First-principles data

When MgPt5Sc6 in Immm, No. 71 is calculated with DFT-r2SCAN, the Sc 3d projected DOS at the Fermi level (states/eV per Sc atom) is 0.67 and the Pt 5d projected DOS at the Fermi level (states/eV per Pt atom) is 0.24.

We ran DFT-r2SCAN on CdNpO6Rh in P-31c, No. 163 and found that its m_e* (DOS) is 8.5 m0, its electron effective density of states (Nc) at 300 K is 6.2e+20 per cm³, its energy separation to the next conduction band of the same spin is 0.00 eV, its m_h* is 1.8 m0, its hole DOS effective mass is 1.9 m0 and its N_v at 300 K is 6.7e+19 per cm³.

We ran r2SCAN+rVV10 on Li4SmTm3Te8 in R-3m and found that its energy offset between the first and second valence bands is 0.00 eV.

We ran DFT-r2SCAN on YCo12 in I4/mmm and found that its shortest Co–Co distance is 2.30 angstrom and its Y–Co nearest-neighbor distance is 2.97 angstrom.

When Ba2PdCmO6 in Fm-3m, No. 225 is calculated with DFT-r2SCAN, the formation energy with SOC is -2.384 eV per atom and the Fermi-level DOS including spin-orbit effects is 0.29 per eV per atom.

When Au2BaSn2 in I4/mmm, No. 139 is calculated with DFT-r2SCAN, the theoretical E_g is 0.00 eV.

We ran r2SCAN+rVV10 shifted to the HSE06 gap on Rb3InP2 in P-1 and found that its principal refractive index at 589 nm (axis inclined 11° to c) is 2.54, its refractive index at 589 nm in a direction 14° from the b axis is 2.72 and its refractive index at 589 nm in a direction 37° from the a axis is 3.06.

We ran DFT-r2SCAN on C2Hf4InP in P-6m2, No. 187 and found that its enthalpy of formation is -1.01 eV per atom.

When magnetoplumbite-type Al12O19Sr is calculated with r2SCAN shifted to the HSE06 gap, the refractive index n (λ → ∞) is 1.71, the optical dielectric constant is 2.94, the real refractive index (589 nm) is 1.73, the Δn (long-wavelength limit) is 0.007, the birefringence at 589 nm is 0.007 and the Abbe number V_d is 81. Experiment gives it a refractive index of 1.702 (at 589 nm, in the basal plane).

We ran DFT-r2SCAN on Ca2InMg in P4/mmm, No. 123 and found that its Ca–In nearest-neighbor distance is 3.36 angstrom and its Ca–Mg nearest-neighbor distance is 3.36 angstrom.

When CaCu2Si2 in I4/mmm, No. 139 is calculated with DFT-r2SCAN, the free-carrier plasma frequency is 5.96 eV, the rms electron group velocity at E_F is 8.73 ×10⁵ m/s, the λ × ρ_0 is 12.3 ×10⁻¹⁶ Ω m², the lowest plasma frequency ω_p is 5.58 eV, the plasma frequency along the direction where it is highest is 6.66 eV and the ρ × λ (best axis) is 9.92 ×10⁻¹⁶ Ω m².

We ran DFT-r2SCAN on SrLa2Rh4As4 in Pmmm and found that its mean Bader effective charge Q_B of Sr is 1.41 e, its mean Bader effective charge Q_B of La is 1.63 e, its mean Bader effective charge Q_B of Rh is -0.57 e and its mean Bader effective charge Q_B of As is -0.60 e.

We ran DFT-r2SCAN on Cu2GeO3 in Cc, No. 9 and found that its electron effective mass at 8° from the c axis is 0.51 m0, its electron effective mass along [010] is 0.72 m0 and its m_e* at 8° from the (100) plane normal is 1.1 m0.

When Cl4CsP in C2/m, No. 12 is calculated with r2SCAN+rVV10, the atomic volume is 33.2 Å³ per atom.

We ran r2SCAN+rVV10 on RbPtH2Cl8 in P-1 and found that its enthalpy of formation is -0.87 eV per atom.

We ran r2SCAN+U on Mn3NbO8 in Cc, No. 9 and found that its elastic stiffness constant C44 is 52.7 GPa, its elastic stiffness constant C55 is 51.8 GPa, its elastic stiffness constant C66 is 89.3 GPa, its elastic stiffness constant C15 is 12.8 GPa, its elastic stiffness constant C25 is -6.3 GPa and its elastic stiffness constant C35 is 4.8 GPa.

When F34Fe7Pb7 in P-1, No. 2 is calculated with r2SCAN+U, the density is 6.04 g cm⁻³.

We ran r2SCAN+rVV10 on C16H18Cu3N2O18P4 in P-1 and found that its H–O nearest-neighbor distance is 0.98 angstrom, its N–H nearest-neighbor distance is 1.04 angstrom, its H–C nearest-neighbor distance is 1.08 angstrom, its C–O nearest-neighbor distance is 1.25 angstrom, its shortest C–C distance is 1.38 angstrom and its P–O nearest-neighbor distance is 1.51 angstrom.

We ran r2SCAN+rVV10 on Cr4SnTe8 in R-3m, No. 166 and found that its ρλ along the worst axis is 90.1 ×10⁻¹⁶ Ω m² and its degree of transport spin polarisation is -6 %.

When C7H7ClCuN in P2_1/c, No. 14 is calculated with r2SCAN+rVV10, the hole mass m_h at 17 degrees from [101] is 5.8 m0, the hole effective mass along the b axis is 7.0 m0 and the m_h* along [10−1] is 21 m0.

When CuIn2SSe3 in P1, No. 1 is calculated with r2SCAN+rVV10, the elastic stiffness constant C44 is 20.5 GPa, the elastic stiffness constant C55 is 19.6 GPa, the elastic stiffness constant C66 is 19.9 GPa, the elastic stiffness constant C14 is 1.2 GPa, the elastic stiffness constant C15 is 1.6 GPa and the elastic stiffness constant C16 is -1.3 GPa.

We ran r2SCAN+rVV10 on Br9Nb2Rb5S4 in Immm, No. 71 and found that its atomic volume is 30.6 Å³ per atom.

When AlCaNi2 in Pmmn, No. 59 is calculated with DFT-r2SCAN, the Ca 3d projected DOS at the Fermi level (states/eV per Ca atom) is 0.14, the Ni 3d projected DOS at the Fermi level (states/eV per Ni atom) is 0.35 and the Al 3p projected DOS at the Fermi level (states/eV per Al atom) is 0.51.

When AlCu6Sr2Zn in C2/m, No. 12 is calculated with DFT-r2SCAN, the enthalpy of formation is -0.10 eV per atom.

When Hf2Li6O7 in C2/c, No. 15 is calculated with DFT-r2SCAN, the theoretical minimum direct band gap with spin-orbit coupling is 4.81 eV.

We ran DFT-r2SCAN on Ag3Cd2O6Ru in C2/m, No. 12 and found that its m_e* (DOS) is 1.6 m0, its electron effective density of states (Nc) at 300 K is 5.3e+19 per cm³, its energy separation to the next conduction band of the same spin is 0.26 eV, its m_h* is 2.3 m0, its hole DOS effective mass is 9.0 m0 and its N_v at 300 K is 6.7e+20 per cm³.

We ran DFT-r2SCAN on ordered BaPt2Sb1.5As0.5 in P-4m2, No. 115 and found that its number of 5p electrons per antimony atom in filled states is 3.6, its band center ε_5p − E_F of occupied Sb states is -3.66 eV, its number of 4s electrons per arsenic atom in filled states is 1.8, its band center ε_4s − E_F of occupied As states is -11.07 eV, its number of 4p electrons per arsenic atom in filled states is 3.7 and its band center ε_4p − E_F of occupied As states is -3.70 eV.

We ran DFT-r2SCAN on CsNaSiF6 in P312 and found that its bandgap (r2SCAN, SOC not included) is 7.49 eV.

We ran DFT-r2SCAN on Ge4Sr3Zn4 in Immm, No. 71 and found that its mean ε2 over 800–2500 nm (interband only, no Drude term) is 17.

When Y2Ta3Si4 in P21/c is calculated with DFT-r2SCAN, the imaginary dielectric function ε_2 (interband only) at 0.5 eV is 46, the imaginary dielectric function ε_2 (interband only) at 0.75 eV is 30, the imaginary dielectric function ε_2 (interband only) at 1 eV is 30, the imaginary dielectric function ε_2 (interband only) at 1.25 eV is 28, the imaginary dielectric function ε_2 (interband only) at 1.5 eV is 23 and the imaginary dielectric function ε_2 (interband only) at 2 eV is 18.

When ordered Hg0.5Cd0.5Te in Pmn2_1, No. 31 is calculated with r2SCAN+rVV10, the effective mass of electrons is 0.04 m0.

When ScRu5Ga4 in P4/mmm is calculated with DFT-r2SCAN, the imaginary dielectric function ε_2 (interband only) at 0.5 eV is 63, the imaginary dielectric function ε_2 (interband only) at 0.75 eV is 26, the imaginary dielectric function ε_2 (interband only) at 1 eV is 16, the imaginary dielectric function ε_2 (interband only) at 1.25 eV is 7.9, the imaginary dielectric function ε_2 (interband only) at 1.5 eV is 6.0 and the imaginary dielectric function ε_2 (interband only) at 2 eV is 7.2.